Computed values

Hf3NbS8, sheet by PBE (remark: doubtful) -> density of states N(E) averaged over approximately EF ± 0.4 eV 0.387 states/eV per atom
(11-20)-oriented MgZnO2 surface (R-3m, #166), 9.0 Å slab by MACE-MPA-0+D3(BJ) (machine-learned potential) -> E_surf 2.16 J m⁻²
(110)-oriented W2MoSi6 surface (Fmmm, #69), 3.9 Å slab by PBE -> E_surf 2.45 J m⁻²
scheelite-type RbTcO4 by PBEsol -> computed energy gap 3.57 eV
LaB6 (Pm-3m, #221), neutral point defect C_i, 28 atoms/cell by PBEsol -> largest displacement magnitude among host-lattice atoms 0.622 Å
Bi6SeS2Te6, ultrathin sheet by PBE -> ionization energy 4.69 eV
InGaS2 (P-3m1, #164), ultrathin sheet, 2-layer-thick film by PBE+D3(BJ) -> computed lowest direct band-gap energy E_dir 1.625 eV
InGaSbAs (P3m1, #156) by LDA -> lattice parameter a 4.252 Å, lattice parameter c 7.091 Å, mass per unit volume 5.701 g/cm³, mean nearest-neighbour distance 2.585 Å, minimum nearest-neighbour distance 2.550 Å
Bi4S3Te3, point defect As_S (3-fold site) in a sheet, site fraction 1/6 by PBE (remark: doubtful) -> work function φ 5.64 eV
(100)-oriented TiSi surface (Cmmm, #65), 14.5 Å slab by RPBE -> computed energy gap 0.00 eV; vs experiment: bulk TiSi (Pnma): band gap = 0 eV (metallic, no gap)
TaMoN2 (P-3m1) by PET-MAD-S 1.6 (machine-learned potential) (remark: without LO-TO splitting) -> ω_max(Γ) 527 cm^-1
Mo2SSe3 (P3m1, #156), point defect Bi_Mo (next to 6 Se), site fraction 1/8 by PBE+D3(BJ) -> ΔE_sub 5.48 eV
GaAl5PAs5 (Pm, #6), neutral point defect V_As (site 2 of 5), 24-atom host supercell, chemical potentials taken from the elemental phases by PBE -> formation energy E_f 3.77 eV
BeCdHg2Zn4Se4Te4 (Fmm2, #42) by PBEsol -> volume 26.5 Å^3/atom
SbOBr, sheet by rSCAN -> ionization energy 7.09 eV
C54 TiSi2 (Fddd), (001) surface, 10.6 Å film by PBEsol -> E_surf 2.13 J m⁻²
(100)-oriented HfTiC surface (Cmmm, #65), 10.6 Å slab by MACE-MPA-0 (machine-learned potential) -> E_surf 2.01 J m⁻²
(11-20)-oriented W2CSi surface (P-6m2, #187), 8.9 Å slab by PBEsol -> density of states N(E) averaged over approximately EF ± 0.2 eV 0.410 states/eV per atom
CaMg3O8 (R-3, #148), point defect Sr_Mg, site fraction 1/12 by LDA -> lattice parameter a 6.990 Å, lattice parameter c 8.603 Å, ⟨d⟩ from the doped site to its 6 NNs 2.415 Å, ΔV/V (per-atom volumes) 2.778 %
ZrTe2 (P-3m1, #164), ultrathin sheet, 3-layer-thick film by LDA -> density of states N(E) averaged over approximately EF ± 0.2 eV 0.330 states/eV per atom
γ-TiCu (P4/nmm, #129) by LDA -> N(EF) 0.604 states/eV per atom, average Fermi velocity 3.828 10⁵ m/s
(100)-oriented GeSi2C2Sn surface (Imm2, #44), 9.3 Å slab by PBEsol -> E_surf 1.68 J m⁻²
HfTa (R-3m), (11-20) surface, 10.6 Å film by PBE (remark: doubtful: it includes the strain energy of another functional's geometry) -> E_surf 2.06 J m⁻²
Nb2Mo2SeS5 (Pm, #6) by PET-OMat-S (machine-learned potential) -> volume 17.8 Å^3/atom